## tetragonal Al₂MgSe₄ in P4̄2m, tetragonal
r2SCAN+rVV10 results
elastic constant C11: 68.0 GPa
elastic constant C12: 49.3 GPa
elastic constant C13: 30.6 GPa
elastic constant C33: 60.1 GPa
elastic constant C44: 26.1 GPa
elastic constant C66: 45.1 GPa